Crystal	Space group	System	Theory	Remark	Calculated bandgap energy [eV]	experiment
InAl5SbAs5	P3m1, no. 156	-	DFT-HSE06	-	1.28	-
CoZn6Pd	P4/mmm, no. 123	-	WC	-	0.00	-
ordered CaS0.8Se0.2	C2/m, no. 12	-	GW (G₀W₀@r2SCAN)	-	4.27	-
mercury chromite	I41/amd, no. 141	-2% biaxial strain in the (100) plane	DFT-PBEsol	doubtful: the gap is so narrow that the bands may be crossed or inverted	0.10	-
NaLu2NbO6	R3, no. 146	R3 order with 12% unlike pairs	DFT-HSE06	-	2.58	-
Fe2PtPdNi2	P4/mmm	-	DFT-r2SCAN	-	0.00	-
BaBiSbO6	P312, no. 149	on the lattice of BaBiAsO6	DFT-HSE06	-	4.02	-
hexagonal cadmium selenide	-	+4.5% shear strain between [0001] and [11-20]	DD-r2SCANH	-	1.85	unstrained CdSe (α, P63mc): band gap = 1.74 eV (298 K)
AgCd2GaS4	Pmn21, no. 31	-3% biaxial strain in the (001) plane	DFT-r2SCAN	-	1.49	unstrained AgCd2GaS4 (orthorhombic, Pmn21): optical gap = 2.15 eV (300 K)
AlAsS2	P2/c, no. 13	at 1.5 GPa	DFT-HSE06	-	0.00	-
C5H8N4O4	Cc, no. 9	at 6 GPa	HSE06+D3(BJ)	-	4.57	-
Ag3AuCd2Ge2S4Se4	C2, no. 5	-	DFT-HSE06	-	1.47	-